Computed values

Crystal	Symmetry	Method	B0 [GPa]
Bi₁₂Ta₃MoO₂₈	P1	r²SCAN	95